First-principles data

Within r2SCAN+rVV10, Si-substituted Pbca HfO2 (antipolar orthorhombic), Si/(all cations) = 6.25% (in-plane cell vectors of the polar phase's (111) plane scaled by +3% biaxial strain, own orientation of lowest energy, one special quasi-random Hf30Si2O64 cell) (remark: not checked against measurements) is found to have an energy difference with respect to the film in the monoclinic phase of 78.3 meV per formula unit.
Within r2SCAN+rVV10, Pca2₁ ZrO2 with 6.25% Si on the cation sites (in-plane cell vectors of the polar phase's (001) plane scaled by +1% biaxial strain, own orientation of lowest energy, one special quasi-random Zr30Si2O64 cell) (remark: not checked against measurements; the best-oriented polar phase is strongly distorted) is found to have an energy difference with respect to the film in the monoclinic phase of 30.9 meV per formula unit.